Crystal; Space group; System; Theory; Remark; Result
zircon-type HfSiO4; -; fluorine-titanium pair (F_O–Ti_Hf), charge 0, spin 1/2, about Cs symmetry, nucleus: O with 1 Si at 1.63 Å, 1 Ti at 2.11 Å and 1 Hf at 2.25 Å, 2.11 Å from the atom with the most spin, mean of 2 alike; DD-PBE0 on HSE06 geometries; the sign means little, as η is near 1; ¹⁷O NQCC -3.14 MHz
hexagonal La2O3; -; nitrogen-yttrium pair (N_O–Y_La), charge 0, spin 1/2, on the O site with 6 La at a mean 2.73 Å, about Cs symmetry, nucleus: O with 4 La at 2.36 to 2.40 Å, 3.1 Å from the atom with the most spin; r2SCAN on HSE06 geometries; -; "¹⁷O NQCC -0.21 MHz; Voronoi atomic spin population ρ 0.011 electrons"
alpha-Al2O3; R-3c; La on Al's site next to Y on Al's site, charge +2, spin 1, about C1 symmetry, nucleus: O with 2 Al at 1.88 to 1.95 Å, 1 O at 2.14 Å, 1 La at 2.22 Å and 1 Y at 2.26 Å, 6.04 Å from the atom with the most spin; r2SCAN on HSE06 geometries; -; "¹⁷O NQCC -5.69 MHz; Voronoi atomic spin population ρ 0.379 electrons"
monoclinic ZrO2; P21/c; carbon-silicon pair (C_O–Si_Zr), charge +3, spin 1/2, on the O site with 3 Zr at a mean 2.09 Å, about C1 symmetry, nucleus: O with 1 C at 1.37 Å and 2 Zr at 2.14 to 2.21 Å, 1.37 Å from the atom with the most spin; r2SCAN on HSE06 geometries; -; "¹⁷O NQCC -7.35 MHz; Voronoi atomic spin population ρ 0.076 electrons"
β-Ga2O3; C2/m; K on Ga's site, charge +1, spin 3/2, on the Ga site with 4 O at a mean 1.84 Å, about C1 symmetry, nucleus: O with 2 Ga at 1.86 to 1.88 Å and 1 K at 2.31 Å, 3.84 Å from the atom with the most spin; hybrid DFT (HSE06); "a lower, rearranged state exists; the sign means little, as η is near 1"; "¹⁷O NQCC 11.0 MHz; ηQ 0.97"
m-HfO2; -; silver in an interstitial position, charge 0, spin 1/2, about C1 symmetry, nucleus: O with 3 Hf at 2.03 to 2.15 Å, 2.56 Å from the atom with the most spin; DD-PBE0 on HSE06 geometries; "this charge is never the stable one; the sign means little, as η is near 1"; ¹⁷O NQCC 0.73 MHz
cubic MgO; Fm-3m; substitutional sodium impurity at the magnesium site, charge 0, spin 1/2, about Cs symmetry, nucleus: O with 5 Mg at 2.02 to 2.12 Å and 1 Na at 2.21 Å, 3.09 Å from the atom with the most spin; hybrid DFT (HSE06); "HSE06, which gave the structure, may spread the hole too far; its structure isn't quite that of the measured centre; the sign means little, as η is near 1"; "¹⁷O NQCC -1.40 MHz; ηQ 0.99"
alpha-quartz SiO2; P3221; Ir on Si's site, charge -2, spin 1/2, about C1 symmetry, nucleus: O with 1 Si at 1.58 Å and 1 Ir at 2.03 Å, 2.03 Å from the atom with the most spin; r2SCAN on HSE06 geometries; the sign means little, as η is near 1; ¹⁷O NQCC 3.50 MHz
HfZrO4; Pc; substitutional chromium impurity at the hafnium site, polar orthorhombic phase, Hf and Zr in alternate (001) planes, charge -1, spin 3/2, about C1 symmetry, nucleus: O with 1 Cr at 2.05 Å, 1 Zr at 2.12 Å and 1 Hf at 2.13 Å, 2.05 Å from the atom with the most spin; r2SCAN on HSE06 geometries; the sign means little, as η is near 1; ¹⁷O NQCC -2.37 MHz
rutile (TiO2); -; aluminum-magnesium pair (Al_Ti–Mg_Ti), charge 0, spin 1/2, about C1 symmetry, nucleus: O with 3 Ti at 1.92 to 2.03 Å, 2.98 Å from the atom with the most spin; r2SCAN on HSE06 geometries; a lower, rearranged state exists; "¹⁷O NQCC 1.48 MHz; Voronoi atomic spin population ρ 0.042 electrons"